Calculated properties

GGA-PBEsol run on Y3PtPd2Sn3 (space group P-62m) finished: density of states within about 0.2 eV of the Fermi energy = 0.333 states/eV per atom, isotropic shear modulus μ (Hill approximation) = 52.05 GPa, VRH Young's modulus = 135.1 GPa, C11 = 182.3 GPa, C12 = 69.20 GPa, C13 = 89.09 GPa
r²SCAN run on (11-20)-oriented Ir3RhCo4 surface (space group R3m, rhombohedral), 6.6 Å film finished: density of states within about 0.2 eV of the Fermi energy = 1.023 states/eV per atom, spin polarization near the Fermi level = -28.58 %, maximum atom-resolved spin moment = 2.127 Bohr magnetons
r²SCAN run on (001)-oriented Pd4Ag3 surface (space group I4/mmm, tetragonal), 14.0 Å film finished: density of states within about 0.2 eV of the Fermi energy = 0.773 states/eV per atom
r²SCAN run on (001)-oriented PtCu3Zn surface (space group C2/m, monoclinic), 16.5 Å film finished: density of states within about 0.2 eV of the Fermi energy = 0.337 states/eV per atom
vdW-DF2 run on Ir3Si (space group I4/mcm), (101) surface, 10.9 Å film finished: density of states within about 0.2 eV of the Fermi energy = 0.790 states/eV per atom
LDA run on (101)-oriented BaAl2Si2 surface (space group I4/mmm, tetragonal), 12.0 Å film finished: density of states within about 0.2 eV of the Fermi energy = 0.364 states/eV per atom
GGA-PBEsol run on Zr3NbPd2, film with its surfaces parallel to the (110) planes, about 10 Å thick ({110} on the underlying cubic axes), with Pt for the outermost Pd finished: density of states within about 0.2 eV of the Fermi energy = 1.253 states/eV per atom
HSE06 run on Rh3Sn4 (space group C2/m, monoclinic) finished: density of states within about 0.2 eV of the Fermi energy = 0.367 states/eV per atom